Simulation summary

At the GGA-PBEsol level, Co randomly substituted for Ru in ruthenium (Ru) [#194] (12.0 defects per 100 lattice sites, initialized ferromagnetically) shows a g(EF), electronic density of states per atom at the Fermi level of 0.94 states/(eV atom).

According to GGA-PBEsol, F randomly substituted for W in tungsten (W) [#229] (12.0 defects per 100 lattice sites) (remark: the lattice partly rebuilt itself on relaxing) has a g(EF), electronic density of states per atom at the Fermi level of 0.54 states/(eV atom).